{"formula": "corundum (aluminum oxide)", "case": "Al self-interstitial, charge -2, spin 1/2, about C3 symmetry, nucleus: Al with 3 O at 1.80 Å and 1 Al at 2.25 Å, part of the defect, 2.42 Å from the atom with the most spin", "xc": "HSE", "remark": "the state is in doubt", "aluminum-27 nuclear quadrupole coupling eQV_zz/h [MHz]": -24.9, "η": 0.00, "Voronoi atomic spin population ρ [electrons]": 0.311, "N_s↑ − N_s↓ in the atom's PAW sphere [electrons]": 0.047, "p contribution to the site's PAW-sphere spin magnetisation [electrons]": 0.102, "integrated d spin density inside the atomic PAW sphere [electrons]": 0.028}